Simulation summary

Cl at the Σ11 (113)[1-10] symmetric tilt grain boundary in fcc Rh, 1.19 solute atoms per nm² / GGA-PBEsol (remark: the same calculation in r2SCAN missed its lab check) / strongest-binding-site segregation energy, relative to the most stable site in bulk Rh (negative if bound): -0.80 eV